DFT results

Crystal	Space group	System	Theory	Remark	Result
NbN	-	(10-10) film, about 8 Å thick, with Mo for the outermost Nb	PBE	-	avg. NN distance r_NN 2.148 Å; distance between the outermost atomic planes 6.307 Å; minimum distance d_min from a substitution site to any atom in the rest of the slab 2.112 Å
InBi	F-43m, cubic	(1 1 0) slab, 7.1 Å film	PBEsol	-	avg. NN distance r_NN 2.904 Å; vertical distance between the film's topmost and bottommost nuclei 5.312 Å; minimum interatomic distance 2.901 Å
TaGeSi	P3212, trigonal	(0001) slab, 4.4 Å film	PBEsol	-	avg. NN distance r_NN 2.547 Å; vertical distance between the film's topmost and bottommost nuclei 2.790 Å; minimum interatomic distance 2.494 Å
AuCuSn2	Imm2, orthorhombic	(0 1 0) slab, 15.7 Å film	PBEsol	-	avg. NN distance r_NN 2.628 Å; vertical distance between the film's topmost and bottommost nuclei 15.43 Å; minimum interatomic distance 2.460 Å
CrSi	P213, cubic	(0 0 1) slab, 6.8 Å film	PBEsol	doubtful	avg. NN distance r_NN 2.301 Å; vertical distance between the film's topmost and bottommost nuclei 5.394 Å; minimum interatomic distance 2.187 Å
TaSiC2	P3m1, trigonal	(11-20) slab, 6.4 Å film	PBE	-	avg. NN distance r_NN 1.901 Å; vertical distance between the film's topmost and bottommost nuclei 4.973 Å; minimum interatomic distance 1.810 Å
NaTl	Fd-3m, cubic	(0 0 1) slab, 7.5 Å film	PBEsol	-	avg. NN distance r_NN 3.252 Å; vertical distance between the film's topmost and bottommost nuclei 6.379 Å; minimum interatomic distance 3.183 Å
Ni2InSb	Pmn21, orthorhombic	(1 0 0) slab, 7.6 Å film	PBE	-	avg. NN distance r_NN 2.526 Å; vertical distance between the film's topmost and bottommost nuclei 6.224 Å; minimum interatomic distance 2.459 Å
LiNiOS	R3m, rhombohedral	(11-20) slab, 6.1 Å film	PBEsol	-	avg. NN distance r_NN 1.931 Å; vertical distance between the film's topmost and bottommost nuclei 4.906 Å; minimum interatomic distance 1.845 Å
MoN	P63/mmc, hexagonal	(10-10) slab, 7.4 Å film	PBE	-	avg. NN distance r_NN 2.121 Å; vertical distance between the film's topmost and bottommost nuclei 6.323 Å; minimum interatomic distance 2.103 Å
PdPtSi2	Pmn21, orthorhombic	(1 0 0) slab, 7.2 Å film	PBE	-	avg. NN distance r_NN 2.395 Å; vertical distance between the film's topmost and bottommost nuclei 5.312 Å; minimum interatomic distance 2.359 Å
Li4NF	I41/a, tetragonal	(0 0 1) slab, 7.4 Å film	PBEsol	-	avg. NN distance r_NN 1.894 Å; vertical distance between the film's topmost and bottommost nuclei 6.556 Å; minimum interatomic distance 1.866 Å
TiS2	P63/mmc, hexagonal	two-dimensional structure, 2 layers	rev-vdW-DF2	-	avg. NN distance r_NN 2.441 Å; distance between the outermost atomic planes 9.089 Å; average interlayer spacing 6.072 Å
WMo	Pmm2, orthorhombic	(0 1 0) slab, 11.1 Å film	PBEsol	-	avg. NN distance r_NN 2.659 Å; vertical distance between the film's topmost and bottommost nuclei 8.743 Å; minimum interatomic distance 2.638 Å
Sr2CuO2I2	I4/mmm, tetragonal	two-dimensional structure, 3 layers	PBE+D3(BJ)	-	avg. NN distance r_NN 2.564 Å; distance between the outermost atomic planes 26.32 Å; average interlayer spacing 9.754 Å
white tin (Sn)	-	(1 1 0) slab, 8.4 Å film	PBE	-	avg. NN distance r_NN 3.014 Å; vertical distance between the film's topmost and bottommost nuclei 6.293 Å; minimum interatomic distance 3.014 Å